We ran ωB97M-V//ωB97X-D3(BJ) on gaseous MoCl5(thf) (name: pentachloro(tetrahydrofuran)molybdenum) and found that its Mo 4d weight in the excess-electron MO of the relaxed anion is 65 %, its Cl 3p weight in the excess-electron MO of the relaxed anion is 32 % and its rms radius of the added electron's orbital at the anion equilibrium geometry is 1.7 angstrom.